Computed values

DFT-PBE run on AsNbS4 (P-6m2, No. 187) finished: density of states within about 0.2 eV of the Fermi level = 0.670 states/eV per atom
GFN1-xTB (tight binding) run on InGa2P3 (P3m1), +0.5% biaxial strain in the (0001) plane finished: energy relative to the unstrained cell = 0.517 meV/atom, mean in-plane stress, positive in tension = 0.704 GPa
HSE06@PBE run on GeSi5N8 (I-4), +2% biaxial strain in the (001) plane finished: calculated smallest direct gap = 5.203 eV
r2SCAN+rVV10 run on MoVP2I2 (P-6m2, No. 187) finished: density of states within about 0.2 eV of the Fermi level = 0.389 states/eV per atom, spin polarisation near the Fermi level = 97.89 %, largest spin moment on one atom = 1.640 μB
PBE+D3(BJ) run on W2Mo2SSe7 (Cm), +1.5% biaxial strain in the (100) plane finished: lattice constant a = 25.90 Å, lattice constant b = 3.310 Å, lattice constant c = 5.732 Å, density = 7.930 g/cm³, mean distance to the nearest neighbour = 2.507 Å, shortest distance from W to its first shell of neighbours = 2.419 Å
DFT-PBEsol run on Zn3SSe2 (Cmc2_1, No. 36), -4.5% biaxial strain in the (100) plane, other dimensions held finished: hole mass (harmonic mean over directions) = 0.375 m_e, energy relative to the unstrained cell = 49.73 meV/atom, mean in-plane stress, positive in tension = -8.585 GPa
DFT-PBEsol run on Na2Li2OTe (R-3m, No. 166) (remark: doubtful) finished: hole mass (harmonic mean over directions) = 0.462 m_e
r2SCAN+rVV10 run on ZrNbCN (P4/mmm, No. 123), +0.5% biaxial strain in the (001) plane finished: density of states within about 0.2 eV of the Fermi level = 0.351 states/eV per atom, mean Fermi velocity = 8.120 10⁵ m/s
DFT (r2SCAN) run on WSe2, freestanding sheet finished: mean in-plane Young's modulus of the sheet = 123.7 N/m
SevenNet-l3i5 (machine-learned potential) run on EuSiN2 (P3m1, No. 156) finished: formation energy = -0.7 eV per atom
PBE0@PBE run on Sr2HfSnO6 (P4/mmm, No. 123), at 10 GPa finished: calculated smallest direct gap = 6.185 eV
DFT (LDA) run on ordered Ga0.5Al0.5N (P3m1, No. 156) finished: shear modulus (Hill average) = 118.2 GPa, Young's modulus (Hill average) = 296.8 GPa, elastic constant C11 = 375.6 GPa, elastic constant C12 = 134.0 GPa, elastic constant C13 = 98.84 GPa